Simulation summary

Calculations on MgZrGa6 [P4/mmm] with MACE-MPA-0 (machine-learned potential) yield a lowest optical phonon at the zone centre (negative if imaginary) of 63.40 cm⁻¹.

With PET-OMat-S (machine-learned potential), we obtain for Ba2SrCa7Zn2 [I4mm] a volume of 40 Å³/atom.

Calculations on CdZn<sub>2</sub>S<sub>3</sub> [P31m, No. 157] with DFT-r2SCAN yield a formation energy of -0.9 eV/atom.

With r2SCAN+D3(BJ), we obtain for Zr<sub>3</sub>S<sub>2</sub>Se<sub>4</sub> [R3, No. 146] (under uniaxial strain of +2% in the [0001] direction) a volume of 25 Å³/atom.

With DFT-PBEsol, we obtain for AuPbCl<sub>3</sub> [Pm, No. 6] an electron effective mass of 1.32 m_e.

Calculations on Pt<sub>2</sub>S<sub>2</sub>SeTe [Pm, No. 6] (shear strain of +1.5% between the [010] and [100] directions) with r2SCAN+D3(BJ) yield a lowest optical phonon at the zone centre (negative if imaginary) of 98.18 cm⁻¹.

Calculations on Hf2Zr3Ga [P4/mmm] with PET-OMat-S (machine-learned potential) (remark: without LO-TO splitting) yield a highest zone-center phonon of 185 cm-1.

Calculations on MoNbRuCu [P2/m, No. 10] with DFT-HSE06 yield a volume of 15 Å³/atom.

With DFT-r2SCAN, we obtain for Mg<sub>2</sub>InAl<sub>3</sub>O<sub>8</sub> [R-3m, No. 166] a hole mass (harmonic mean over directions) of 1.759 m_e.

Calculations on Y<sub>4</sub>AsSbBi<sub>2</sub> [P2/m, No. 10] with DFT (LDA) yield a formation energy of -1.2 eV/atom.

Calculations on SrSnWO<sub>6</sub> [P312, No. 149] with DFT-HSE06 yield an elastic constant C33 of 96.74 GPa, an elastic constant C44 of 34.29 GPa, a Poisson's ratio (Hill average) of 0.306, a longitudinal speed of sound in a polycrystal of 4.979 km/s, a transverse speed of sound in a polycrystal of 2.634 km/s and an elastic Debye temperature of 359.4 K.

With MACE-MPA-0 (machine-learned potential), we obtain for Pt<sub>7</sub>Ni [Fm-3m, No. 225] (biaxially strained by +2% in the (001) plane) a volume of 15 Å³/atom.